At the HSE06+D3 level, Cd2OF2 [P-3m1] shows a calculated minimum direct band gap of 2.40 eV, a calculated band gap including spin-orbit coupling of 2.38 eV, a theoretical density of 7.13 g/cm^3 and an energy relative to competing phases of 75 meV per atom. At the HSEsol level, Ag8BiIn8Te7S7At [P1] shows a calculated minimum direct band gap of 0.76 eV, a theoretical density of 5.95 g/cm^3 and an energy relative to competing phases of 62 meV per atom.